First-principles data

crystal, space group, case, functional, result
trigonal HfZrS4, P-3m1, superlattice period 2 + 2, rev-vdW-DF2, mean atomic volume 22 Å³/atom
orthorhombic NaLi2Se9, Imm2, -, PBEsol, lowest q = 0 optical phonon frequency ν_opt (minus sign if imaginary) 34.05 cm⁻¹
rhombohedral Rb2AuCl, R-3m, -, GAM, electron effective mass 0.43 m₀
Ti3MoSi2, Fmm2, -, PBEsol, longitudinal wave velocity of the polycrystalline aggregate 7.712 km s⁻¹; transverse wave speed cT in a polycrystalline solid 4.579 km s⁻¹; Debye temperature derived from elastic moduli 615.2 K
BeZn4Se3Te2, Imm2, "-1.5% uniaxial strain along [010], other dimensions held", PET-OMat-S (machine-learned potential), strain energy Es 1.694 meV per atom; uniaxial normal stress (compression negative) -1.494 GPa
monoclinic BaCa2Sr3F6, C2/m, -, HSE06, calculated E_gap 0.0 eV
Cu4Zr2Se3S3, Cm, -3% biaxial strain in the (001) plane, MN15, "calculated direct gap Eg,dir 2.740 eV"
cubic NiCuTe, F-43m, -, MACE-MPA-0 (machine-learned potential), lowest q = 0 optical phonon frequency ν_opt (minus sign if imaginary) 108.5 cm⁻¹